{"formula": "rhombohedral Sn₃PtS₇Se", "sg": "R3m", "case": "uniaxial strain ∥ [0001]: +1%, transverse dimensions constant", "xc": "DFT-PBEsol", "average distance from each atom to its closest neighbor [Å]": 2.477, "minimum first-shell distance around Pt [Å]": 2.387, "distance from Pt to its farthest first-shell neighbor [Å]": 2.391}